VCo2Ga (P4/mmm), P4/mmm order with 33% unlike pairs by RPA@PBEsol (remark: doubtful: it includes the strain energy of another functional's geometry) → relative energy vs. Fm-3m ordering 84.21 meV/atom
Sr2HgSn (Pm-3m) by GAM (remark: doubtful: it includes the strain energy of another functional's geometry) → relative energy vs. Fm-3m ordering 51.70 meV/atom
HfScIr2 (P4/mmm) by RPA@r2SCAN → relative energy vs. Fm-3m ordering -2.421 meV/atom
MgPd2Zn (P4/mmm), ordering with P4/mmm symmetry, 33% of pairs unlike by DFT (PBEsol) → relative energy vs. Fm-3m ordering 4.888 meV/atom
PtNiAl2 (Pm-3m) by hybrid DFT (HSE06) (remark: doubtful: it includes the strain energy of another functional's geometry) → relative energy vs. Fm-3m ordering 23.00 meV/atom
CdHfF6 (P4/mmm), P4/mmm order with 67% unlike pairs by r2SCANh (remark: doubtful: it includes the strain energy of another functional's geometry) → relative energy vs. Fm-3m ordering 65.29 meV/atom
Ba2MgWO6 (P4/mmm), P4/mmm order with 33% unlike pairs by DFT-LDA (remark: doubtful: it includes the strain energy of another functional's geometry) → relative energy vs. Fm-3m ordering 200.0 meV/atom
Pt6CuSb (P4/mmm), ordering with P4/mmm symmetry, 33% of pairs unlike by MACE-MPA-0 (machine-learned potential) → relative energy vs. Fm-3m ordering -3.040 meV/atom